DD-r2SCAN gives a Ga–Sn defect pair (Ga_Si–Sn_Si) in diamond cubic Si (total magnetization (μB): 1 for q = 0, 0 for q = -1) (remark: the pair isn't bound at some charges; such values missed their lab check) a ħΩ (charge 0, 0/-1 configuration coordinate) of 23 meV, a structural relaxation energy of the q = -1 state from the atomic positions of the q = 0 state of 0.13 eV, a HR factor, q = -1, starting at the q = 0 geometry of 4.6, a ħΩ (charge -1, 0/-1 configuration coordinate) of 27 meV and a full width at half maximum of the emission band at 0 K for electron capture at charge 0 of 0.14 eV.

HSE06 hybrid DFT gives Mg on Hf's site next to a vacancy of O in HfZrO4 [Pc] (on the O site with 2 Hf + 1 Zr neighbours at a mean 2.11 Å, net spin 0 μB at charge +2 and 1 μB at charge +1) (remark: one charge is never the lowest (negative U); one vibration describes it poorly; such values missed their lab check) a ħΩ (charge +2, +2/+1 configuration coordinate) of 64 meV and a ħΩ (charge +1, +2/+1 configuration coordinate) of 27 meV.